Simulation summary

wurtzite GaN doped with 16.7% Sb on the cation sites (stress-free, one quasi-random Ga40Sb8N48 cell) was studied in GGA-PBEsol (remark: the same calculation in r2SCAN+rVV10 missed its lab check; the gap is narrow, which makes responses unsure), where its ε_∞,⊥ equals 9.74 and its extraordinary component of the high-frequency dielectric tensor, E ∥ c equals 11.28.